Crystal & Symmetry & Theory & Remark & Highest-frequency Γ mode without LO–TO splitting [cm-1] \\
\hline
CdHg4Se2Te3 & R3m, no. 160 & DFT (PBEsol) & without LO-TO splitting & 167 \\
Co3Ni8 & C2/m & DFT (r2SCAN) & without LO-TO splitting & 286 \\
Sn3Se4 & R-3m, no. 166 & rVV10 & without LO-TO splitting & 178 \\
Hf2Se3 & P21/m, no. 11 & PET-MAD-S 1.6 (machine-learned potential) & without LO-TO splitting & 235 \\